Calculated properties

When a neutral Ta_{Cu} center in tetragonal Cu2Pt9Ta (P4/mmm, no. 123) (24 atoms per supercell) is calculated with HSE06, the density of states N(E) averaged over approximately E_F ± 0.4 eV is 0.526 states/eV per atom.
We ran r²SCAN+rVV10 on a Bi_{Se} center (site 1 of 4) in monoclinic WNbSe2Te2 (Cm, no. 8) (dopant: Bi, 6.25%) and found that its a is 28.18 angstrom, its lattice parameter b is 3.483 angstrom, its c is 6.011 angstrom, its avg. dopant–NN distance (3 neighbors) is 2.944 angstrom and its relative change in mean atomic volume is 0.544 %.
We ran r2SCAN on tetragonal IrNaK2Cl6 (I4/m, no. 87) and found that its a is 6.977 angstrom and its c is 10.29 angstrom.
When a Pb_{Si} center in tetragonal vanadium disilicide (VSi2) (I4/mmm, no. 139) (1 out of 18) is calculated with HSE06, the density of states N(E) averaged over approximately E_F ± 0.4 eV is 0.321 states/eV per atom.
We ran vdW-DF-cx on the (11-20) surface of trigonal Mo2WTaC4 (P3m1, no. 156) (thickness t = 7.3 Å) and found that its work function φ is 4.51 eV.
We ran GFN1-xTB (tight binding) on monoclinic W3TaS4Se4 (Cm, no. 8) and found that its density of states N(E) averaged over approximately E_F ± 0.4 eV is 0.348 states/eV per atom.
When the (010) surface of monoclinic SiGe2N4 (P21/m, no. 11) (thickness t = 6.0 Å) is calculated with PBEsol, the E_vac − E_CBM is 4.88 eV.
We ran PBEsol on a Se_{Te} center in orthorhombic La2NTe (Cccm, no. 66) (1 out of 8) and found that its energy of substitution is -0.30 eV.
We ran r²SCAN+rVV10 on a neutral Va_{Zn} center in orthorhombic ZnSr (Pnma, no. 62) (32 atoms per supercell) and found that its density of states N(E) averaged over approximately E_F ± 0.4 eV is 0.824 states/eV per atom.
We ran r2SCAN on a Rh_{Co} center (site 1 of 2) in monoclinic Co3MgO6 (C2/m, no. 12) (1 out of 9) and found that its a is 4.904 angstrom, its lattice parameter b is 8.345 angstrom, its c is 5.084 angstrom, its avg. dopant–NN distance (6 neighbors) is 1.988 angstrom and its relative change in mean atomic volume is 1.999 %.
When the (100) surface of CaZn3Al (I4mm) (6.2 Å film) is calculated with HSEsol, the work function φ is 3.75 eV.
We ran PBEsol on the (100) surface of tetragonal AgErTe2 (P-421m, no. 113) (thickness t = 3.5 Å) and found that its work function φ is 5.04 eV.
We ran r2SCAN on trigonal Zn3La3Mg6AsP8 (P31m, no. 157) (pair in the close arrangement) (remark: doubtful: the cell, or its vacuum, may be too small for this result) and found that its energy of the pair relative to the two isolated defects is 0.013 eV.
When Li substituting for Cu (next to 10 Cu and 2 In) in Cu7In (Fm-3m) (1 in 28) is calculated with PBEsol, the density of states N(E) averaged over approximately E_F ± 0.4 eV is 0.275 states/eV per atom.
We ran HSE12 on the (010) surface of monoclinic InCuSrSe3 (P21/m, no. 11) (thickness t = 8.1 Å) and found that its E_vac − E_CBM is 3.38 eV.
When a Hg_{Cu} center in CuNaK2F6 elpasolite (1 out of 4) is calculated with r2SCAN, the cell spin magnetic moment is 7 μ_B and the largest atomic spin magnetic moment is 1.153 μ_B.